Calculated properties

[PET-OMat-S (machine-learned potential)] orthorhombic Ba4ZnAg2Al intermetallic (Pmm2): ΘD (elastic) = 122.3 K
[r2SCAN] tetragonal titanium cobalt iridium arsenide Ti2CoIrAs2 (P-4m2): ΘD (elastic) = 408.2 K
[PET-OMat-S (machine-learned potential)] hexagonal CoMg3Zn5 intermetallic (P-62m): ΘD (elastic) = 320.4 K
[PET-MAD-S 1.6 (machine-learned potential)] monoclinic yttrium scandium aluminum nitride YSc2Al3N6 (P2/m): ΘD (elastic) = 833.9 K
[PBEsol] orthorhombic ordered InAs0.2Sb0.8 (Imm2): ΘD (elastic) = 200.7 K
[PBEsol] monoclinic magnesium palladium phosphide MgPd3P (P21/m): ΘD (elastic) = 274.1 K
[PBEsol] orthorhombic barium silver aluminum selenide BaAg2AlSe4 (I222): ΘD (elastic) = 201.8 K
[PBEsol] TaNi5 (P2/m): ΘD (elastic) = 439.9 K
[PET-OMAD-S (machine-learned potential)] triclinic niobium vanadium oxide NbV3O10 (P1): ΘD (elastic) = 456.9 K
[PET-OMat-S (machine-learned potential)] tetragonal CoPt2Rh12 intermetallic (I4/m): ΘD (elastic) = 432.0 K
[PET-OMAD-S (machine-learned potential)] In3Al2N2P3 (Imm2): ΘD (elastic) = 368.3 K
[PBEsol] VAgAl2 (P4/mmm): ΘD (elastic) = 420.7 K
[PBEsol] monoclinic Y6BS5 (C2/m): ΘD (elastic) = 434.1 K
[r2SCAN] ZrNbSb (Fmmm): ΘD (elastic) = 281.6 K
[HSE06] monoclinic yttrium scandium aluminum nitride YScAlN3 (Cm): ΘD (elastic) = 700.2 K
[PBEsol] Sr3Au2Sn2 (C2/m): ΘD (elastic) = 182.5 K
[PBEsol] monoclinic La2NiAu2 intermetallic (C2/m): ΘD (elastic) = 169.8 K
[r2SCAN] tetragonal La4PSe2S (I4/mmm): ΘD (elastic) = 293.9 K
[PBEsol] trigonal zirconium palladium oxide ZrPd2O6 (P-31m): ΘD (elastic) = 544.7 K
[PET-MAD-S 1.6+D3(BJ) (machine-learned potential)] monoclinic cesium thallium bromide Cs2Tl3Br5 (C2/m): ΘD (elastic) = 84.37 K
[PET-OMat-S (machine-learned potential)] tetragonal Fe12CoNiPt2 intermetallic (I4/mmm): ΘD (elastic) = 356.3 K
[LDA] tetragonal Fe2Pd5Pt intermetallic (I4/mmm): ΘD (elastic) = 368.1 K
[PET-OMat-S (machine-learned potential)] CrRhPt4 (Cm): ΘD (elastic) = 279.1 K
[r2SCAN] VNi4Al (C2/m): ΘD (elastic) = 481.7 K